Q: What does HSE06 + SOC give for In0.375Al0.375Ga0.25As0.3125Sb0.6875/In0.375Al0.5625Ga0.0625As0.3125Sb0.6875 on In0.625Al0.375As(001)?
A: The Ec(second layer) - Ec(first layer) is 0.235 eV, the Ev(first layer) - Ev(second layer) is 0.0513 eV, the calculated Eg(first layer) is 0.853 eV and the calculated Eg(second layer) is 1.14 eV.

Q: What does HSE06 + SOC give for the interface of Al₀.₁₈₇₅Ga₀.₈₁₂₅As₀.₆₈₇₅P₀.₃₁₂₅ with In₀.₀₆₂₅Al₀.₀₆₂₅Ga₀.₈₇₅As, coherently strained to (001)-oriented Al₀.₆₈₇₅Ga₀.₃₁₂₅As?
A: The Ec(second layer) - Ec(first layer) is -0.327 eV, the Ev(first layer) - Ev(second layer) is -0.169 eV, the calculated Eg(first layer) is 1.75 eV and the calculated Eg(second layer) is 1.25 eV.

Task: estimate the HSE06 + SOC result for Zn0.5Cd0.5Se/InP on InP(110) (remark: this method failed a lab check: barrier for electrons).
Answer: Ec(second layer) - Ec(first layer) 0.0604 eV

Q: What does HSE06 + SOC give for the interface of AlGaSb (Al content 18.75%) with AlSb, coherently strained to (001)-oriented AlSb?
A: The Ec(second layer) - Ec(first layer) is 0.436 eV, the Ev(first layer) - Ev(second layer) is 0.416 eV, the calculated Eg(first layer) is 0.691 eV and the calculated Eg(second layer) is 1.54 eV.

Task: estimate the HSE06 + SOC result for Si0.84375Ge0.15625/Ge on Si(110).
Answer: Ec(second layer) - Ec(first layer) 0.102 eV, Ev(first layer) - Ev(second layer) -0.923 eV, calculated Eg(first layer) 0.993 eV and calculated Eg(second layer) 0.173 eV

Task: estimate the a dielectric-dependent hybrid + SOC result for the interface of SrSn₀.₅Ti₀.₅O₃ with SrTiO₃, coherently strained to (001)-oriented SrTiO₃ (remark: this method failed a lab check: barrier for electrons).
Answer: Ec(second layer) - Ec(first layer) -1.25 eV

Task: estimate the HSE06 + SOC result for Al0.125Ga0.875As0.25Sb0.75/In0.625Ga0.375As on InP(001).
Answer: Ec(second layer) - Ec(first layer) -0.765 eV, Ev(first layer) - Ev(second layer) 0.551 eV, calculated Eg(first layer) 0.750 eV and calculated Eg(second layer) 0.536 eV

Task: estimate the HSE06 + SOC result for the interface of AlAs with InAlAs (In content 31.25%), coherently strained to (001)-oriented In₀.₁₂₅Ga₀.₈₇₅As.
Answer: Ec(second layer) - Ec(first layer) 0.157 eV, Ev(first layer) - Ev(second layer) -0.254 eV, calculated Eg(first layer) 1.93 eV and calculated Eg(second layer) 1.84 eV

Q: What does HSE06 + SOC give for the interface of GaAsSb (Sb content 18.75%) with InGaAs (In content 75%), coherently strained to (001)-oriented InP?
A: The Ec(second layer) - Ec(first layer) is -0.347 eV, the Ev(first layer) - Ev(second layer) is 0.204 eV, the calculated Eg(first layer) is 0.590 eV and the calculated Eg(second layer) is 0.448 eV.

Q: What does HSE06 + SOC give for GaAs0.625P0.1875Sb0.1875/Ge on Ge(110) (remark: this method failed a lab check: barrier for electrons)?
A: The Ec(second layer) - Ec(first layer) is -0.116 eV.

Q: What does HSE06 + SOC give for the interface of InP with InAlAs (In content 68.75%), coherently strained to (001)-oriented InP?
A: The Ec(second layer) - Ec(first layer) is -0.0389 eV, the Ev(first layer) - Ev(second layer) is -0.342 eV, the calculated Eg(first layer) is 1.38 eV and the calculated Eg(second layer) is 1.00 eV.

Q: What does HSE06 + SOC give for the interface of Si with SiSn (Sn content 12.5%), coherently strained to (001)-oriented Si₀.₈₇₅Sn₀.₁₂₅?
A: The Ec(second layer) - Ec(first layer) is 0.283 eV, the Ev(first layer) - Ev(second layer) is -0.162 eV, the calculated Eg(first layer) is 0.708 eV and the calculated Eg(second layer) is 0.829 eV.

Task: estimate the HSE06 + SOC result for Cd0.1875Mg0.8125S0.6875Te0.3125/Hg0.4375Mg0.5625Se on Hg0.625Cd0.375S(001).
Answer: Ec(second layer) - Ec(first layer) -1.10 eV, Ev(first layer) - Ev(second layer) 0.122 eV, calculated Eg(first layer) 2.51 eV and calculated Eg(second layer) 1.54 eV

Task: estimate the HSE06 + SOC result for In0.125Al0.8125Ga0.0625Sb/In0.25Ga0.75As0.5625Sb0.4375 on InAs(001).
Answer: Ec(second layer) - Ec(first layer) -0.976 eV, Ev(first layer) - Ev(second layer) -0.0702 eV, calculated Eg(first layer) 1.28 eV and calculated Eg(second layer) 0.236 eV

Task: estimate the HSE06 + SOC result for the interface of InGaSb (In content 31.25%) with InAlSb (In content 12.5%), coherently strained to (001)-oriented In₀.₂₅Al₀.₇₅Sb.
Answer: Ec(second layer) - Ec(first layer) 0.772 eV, Ev(first layer) - Ev(second layer) 0.380 eV, calculated Eg(first layer) 0.255 eV and calculated Eg(second layer) 1.41 eV

Task: estimate the a dielectric-dependent hybrid + SOC result for BaSnO3/SrZr0.5Sn0.5O3 on BaSnO3(001) (remark: this method failed a lab check: barrier for electrons).
Answer: Ec(second layer) - Ec(first layer) 3.36 eV

Task: estimate the HSE06 + SOC result for Si0.28125Ge0.71875/Si0.4375Ge0.5625 on Si(001).
Answer: Ec(second layer) - Ec(first layer) -0.0625 eV, Ev(first layer) - Ev(second layer) 0.166 eV, calculated Eg(first layer) 0.630 eV and calculated Eg(second layer) 0.733 eV

Task: estimate the HSE06 + SOC result for In0.6875Ga0.3125As0.4375P0.5625/In0.625Ga0.375As0.8125P0.1875 on InP(001).
Answer: Ec(second layer) - Ec(first layer) -0.149 eV, Ev(first layer) - Ev(second layer) -0.120 eV, calculated Eg(first layer) 0.994 eV and calculated Eg(second layer) 0.725 eV

Q: What does HSE06 + SOC give for the interface of GaAs with Al₀.₃₁₂₅Ga₀.₆₈₇₅As₀.₃₁₂₅P₀.₆₈₇₅, coherently strained to (001)-oriented GaAs?
A: The Ec(second layer) - Ec(first layer) is 0.121 eV, the Ev(first layer) - Ev(second layer) is 0.368 eV, the calculated Eg(first layer) is 1.30 eV and the calculated Eg(second layer) is 1.79 eV.

Q: What does HSE06 + SOC give for In0.4375Al0.25Ga0.3125P/In0.4375Ga0.5625As on GaAs(001)?
A: The Ec(second layer) - Ec(first layer) is -0.616 eV, the Ev(first layer) - Ev(second layer) is -0.769 eV, the calculated Eg(first layer) is 2.17 eV and the calculated Eg(second layer) is 0.784 eV.

Q: What does HSE06 + SOC give for the interface of GaAs with GaP, coherently strained to (110)-oriented GaAs₀.₃₇₅P₀.₆₂₅?
A: The Ec(second layer) - Ec(first layer) is 0.0755 eV, the Ev(first layer) - Ev(second layer) is 0.619 eV, the calculated Eg(first layer) is 1.44 eV and the calculated Eg(second layer) is 2.13 eV.

Task: estimate the HSE06 + SOC result for the interface of InGaP (In content 50%) with InGaP (In content 87.5%), coherently strained to (001)-oriented In₀.₈₇₅Ga₀.₁₂₅P.
Answer: Ec(second layer) - Ec(first layer) -0.222 eV, Ev(first layer) - Ev(second layer) 0.138 eV, calculated Eg(first layer) 1.53 eV and calculated Eg(second layer) 1.45 eV

Q: What does HSE06 + SOC give for Si0.46875Ge0.53125/Si on Si(001)?
A: The Ec(second layer) - Ec(first layer) is -0.186 eV, the Ev(first layer) - Ev(second layer) is 0.550 eV, the calculated Eg(first layer) is 0.758 eV and the calculated Eg(second layer) is 1.12 eV.

Task: estimate the HSE06 + SOC result for the interface of AlAsSb (Sb content 87.5%) with AlAsSb (Sb content 25%), coherently strained to (001)-oriented InP.
Answer: Ec(second layer) - Ec(first layer) -0.213 eV, Ev(first layer) - Ev(second layer) 0.536 eV, calculated Eg(first layer) 1.18 eV and calculated Eg(second layer) 1.50 eV

Task: estimate the HSE06 + SOC result for In0.3125Ga0.6875As0.625P0.375/AlAs on GaAs(001).
Answer: Ec(second layer) - Ec(first layer) 0.187 eV, Ev(first layer) - Ev(second layer) 0.472 eV, calculated Eg(first layer) 1.31 eV and calculated Eg(second layer) 1.97 eV

Q: What does HSE06 + SOC give for the interface of InAsP (P content 6.25%) with In₀.₆₂₅Ga₀.₃₇₅As₀.₅P₀.₅, coherently strained to (001)-oriented InP?
A: The Ec(second layer) - Ec(first layer) is 0.320 eV, the Ev(first layer) - Ev(second layer) is 0.272 eV, the calculated Eg(first layer) is 0.388 eV and the calculated Eg(second layer) is 0.980 eV.

Task: estimate the a dielectric-dependent hybrid + SOC result for the interface of Sr₀.₅Ca₀.₅Zr₀.₅Ti₀.₅O₃ with KTa₀.₇₅Nb₀.₂₅O₃, coherently strained to (001)-oriented SrTiO₃ (remark: this method failed a lab check: barrier for electrons).
Answer: Ec(second layer) - Ec(first layer) -1.08 eV

Task: estimate the HSE06 + SOC result for the interface of InGaAs (In content 31.25%) with Al₀.₆₂₅Ga₀.₃₇₅As₀.₇₅P₀.₂₅, coherently strained to (001)-oriented GaAs.
Answer: Ec(second layer) - Ec(first layer) 0.477 eV, Ev(first layer) - Ev(second layer) 0.558 eV, calculated Eg(first layer) 0.878 eV and calculated Eg(second layer) 1.91 eV

Task: estimate the a dielectric-dependent hybrid + SOC result for the interface of LaAl₀.₇₅Lu₀.₂₅O₃ with NaNb₀.₇₅Sb₀.₂₅O₃, coherently strained to (001)-oriented SrTiO₃ (remark: this method failed a lab check: barrier for electrons).
Answer: Ec(second layer) - Ec(first layer) -2.59 eV

Task: estimate the HSE06 + SOC result for the interface of AlGaN (Al content 56.25%) with AlGaN (Al content 31.25%), coherently strained to (0001)-oriented GaN.
Answer: Ec(second layer) - Ec(first layer) -0.331 eV, calculated Eg(first layer) 4.22 eV and calculated Eg(second layer) 3.80 eV

Task: estimate the HSE06 + SOC result for the interface of AlAsP (P content 18.75%) with AlGaAs (Al content 31.25%), coherently strained to (001)-oriented GaAs.
Answer: Ec(second layer) - Ec(first layer) 0.232 eV, Ev(first layer) - Ev(second layer) -0.474 eV, calculated Eg(first layer) 1.96 eV and calculated Eg(second layer) 1.72 eV

Task: estimate the HSE06 + SOC result for Si0.96875Sn0.03125/Si0.53125Ge0.46875 on Si0.75Ge0.25(001).
Answer: Ec(second layer) - Ec(first layer) 0.255 eV, Ev(first layer) - Ev(second layer) -0.317 eV, calculated Eg(first layer) 0.982 eV and calculated Eg(second layer) 0.920 eV